1. SiMe2Cl2 adsorbed on Si(100)-(2×1), with one OH and one H on each dimer, and every OH on the same side of the row, coverage 0.85 per nm², intact: r²SCAN+rVV10 deformation energy of the surface 0.08 eV, deformation energy of the adsorbate 0.01 eV, interaction energy of the deformed adsorbate and surface -0.53 eV, nonlocal dispersion term of the adsorption energy -0.26 eV